First-principles data

* wolframite InTaO4 in P2/c, -1% uniaxial strain along [010]: GGA-PBEsol softest optical mode frequency at q = 0 (negative if unstable) 105.5 cm^-1, one-third of the trace of the high-frequency dielectric tensor 4.957, zero-frequency electronic refractive index (directional average) 2.226
* δ-tungsten mononitride, biaxially strained by +2% in the (10-10) plane: r²SCAN softest optical mode frequency at q = 0 (negative if unstable) 420.2 cm^-1